Computed values

Task: estimate the PBEsol result for an arsenic dopant on a silicon site (site 4 of 5) in ordered Sn₀.₃₇₅Si₀.₆₂₅ [R3m, #160] (1-in-20 doping, with +1.6% equibiaxial strain parallel to (0001)) (remark: doubtful: it includes the strain energy of another functional's geometry).
Answer: ΔE_sub 0.16 eV

Q: What does PBE0@PBE give for an isolated sheet of AlBr₄Tl [C2/m, #12] (2L)?
A: The E_vac − E_CBM is 3.33 eV.

Q: What does PET-MAD-S 1.6 (machine-learned potential) give for an isolated sheet of S₄SnZr?
A: The ΔH_f is -1.12 eV per atom.

Q: What does PBEsol give for the (010) ordered Ga₀.₅Al₀.₅P surface [Pmc2₁, #26] (t_film = 13.3 Å)?
A: The ionisation energy is 5.44 eV.

Q: What does HSE06@PBE give for an isolated sheet of BiSb₃Se₃Te₃ [Pm, #6] (2L) (remark: doubtful)?
A: The E_vac − E_CBM is 4.13 eV.

Q: What does HSE03 give for Bi₂GeTe₄ [R-3m, #166]?
A: The calculated lowest direct band-gap energy E_dir is 0.750 eV.
When it is measured, the band gap is 0.19 eV (trigonal).

Task: estimate the SevenNet-l3i5 (machine-learned potential) result for ordered Mg₀.₅Zn₀.₅O [Cm, #8].
Answer: ΔH_f -2.04 eV per atom

Q: What does HSE06@PBE give for the (0001) hexagonal GeO₂ surface (t_film = 7.7 Å)?
A: The calculated lowest direct band-gap energy E_dir is 4.269 eV.
Measurements on bulk GeO2 (hexagonal, quartz type, P3121) find a band gap of 6.6 eV.

Q: What does PBE+D3(BJ) give for a neutral Cd vacancy in CaCd2Sb2 [P-3m1] (30-atom cell, from the pure elements) (remark: doubtful: it includes the strain energy of another functional's geometry)?
A: The ΔE_f is 1.15 eV.

Q: What does PBEsol give for AlAs₂Ga₂Sb [Imm2, #44] (remark: doubtful: it includes the strain energy of another functional's geometry)?
A: The ΔH_f is -0.23 eV per atom.

Q: What does HSE06 give for the (010) N₃Sc₂Y surface [Immm, #71] (t_film = 7.0 Å)?
A: The calculated lowest direct band-gap energy E_dir is 1.264 eV.

Task: estimate the PBEsol result for the (10-10) C₂NbZr surface [R-3m, #166] (t_film = 4.6 Å).
Answer: calculated energy band gap 0.00 eV

Task: estimate the PBEsol result for the (11-20) ferroelectric LiNbO₃ surface (t_film = 10.3 Å).
Answer: ionisation energy 6.98 eV

Q: What does PBEsol give for a neutral copper vacancy defect in CuTi₂W₂ [Cm, #8] (cell size N_atoms = 25)?
A: The density of states N(E) averaged over approximately E_F ± 0.4 eV is 0.984 states/eV per atom.

Task: estimate the SevenNet-l3i5 (machine-learned potential) result for AgBi₂NaO₆ [R3, #146].
Answer: G_H 15.65 GPa, polycrystalline Young's modulus (Hill) 43.20 GPa, ω_max(Γ) of the simulation cell 490.3 cm^-1, ν_H 0.380, longitudinal sound speed in the polycrystalline material 3.385 km s⁻¹ and transverse wave speed c_T in a polycrystalline solid 1.490 km s⁻¹

Task: estimate the PBEsol result for the (110) surface of H4NBr [P-43m] (8.4 Å film).
Answer: calculated energy band gap 3.77 eV